First-principles data

At the HSE06+D3(BJ) level, niobium tetrafluoride (#139) (+3% biaxial strain in the (001) plane, other dimensions held) shows a density of states within about 0.2 eV of the Fermi level of 0.293 states/eV per atom, an energy relative to the unstrained cell of 23.16 meV/atom and a mean in-plane stress, positive in tension of 8.463 GPa.
According to rMGGAC, niobium monoxide (#221) (+0.75% uniaxial strain along [111]) has a density of states within about 0.2 eV of the Fermi level of 0.341 states/eV per atom.
According to GGA-PBEsol, Ag9Cu (#12) (at 16 GPa) has a density of states within about 0.2 eV of the Fermi level of 0.237 states/eV per atom.
At the r²SCAN level, MoW6 (#12) (at 3 GPa) shows a density of states within about 0.2 eV of the Fermi level of 0.418 states/eV per atom.
At the r2SCAN+SOC level, In2SnSTe2 (#156) (on the lattice of In2GeSTe2) shows a density of states within about 0.2 eV of the Fermi level of 0.425 states/eV per atom.
At the r²SCAN level, RhCoHgAl (#216) (remark: doubtful: the cells may be in different spin or electronic states, so their differences needn't come from the stated change) shows a density of states within about 0.2 eV of the Fermi level of 0.546 states/eV per atom, a mean Fermi velocity of 6.091 10⁵ m/s, a shear modulus (Hill average) of 28.44 GPa, a Young's modulus (Hill average) of 80.26 GPa, an elastic constant C11 of 168.5 GPa and an elastic constant C12 of 141.5 GPa.
At the GGA-PBEsol level, Ta5Sn (Cmmm) shows a density of states within about 0.2 eV of the Fermi level of 0.720 states/eV per atom.
At the r²SCAN level, PuZn2 (Fd-3m) shows a density of states within about 0.2 eV of the Fermi level of 1.464 states/eV per atom, a spin polarisation near the Fermi level of 56.92 % and a largest spin moment on one atom of 5.176 μB.
According to OFR2, Pt5Li (P4/mmm) (on the lattice of Pt5Cu) has a density of states within about 0.2 eV of the Fermi level of 1.337 states/eV per atom.
According to mBEEF, La4RhAg3 (#25) (-2.25% biaxial strain in the (100) plane) has a density of states within about 0.2 eV of the Fermi level of 0.815 states/eV per atom.
At the GGA-PBEsol level, SrAg4 (#139) (+0.8% biaxial strain in the (100) plane) shows a density of states within about 0.2 eV of the Fermi level of 0.378 states/eV per atom, an energy relative to the unstrained cell of 0.338 meV/atom and a mean in-plane stress, positive in tension of 0.188 GPa.
According to GGA-PBEsol, Sc4Fe (#87) (-1.5% uniaxial strain along [001]) has a density of states within about 0.2 eV of the Fermi level of 0.966 states/eV per atom, an energy relative to the unstrained cell of 1.653 meV/atom and a uniaxial stress, positive in tension of -1.933 GPa.